Calculated properties

compound	system	theory	remark	electric quadrupole interaction constant C_Q(⁶⁷Zn) [MHz]
a-InGaZnO4	Zn atom (bonded to 4 O at 1.95 to 2.03 Å), defect-free, melt-quenched sample 1	LAK on r2SCAN geometries	such values missed their lab check; a learned potential made the glass	24.5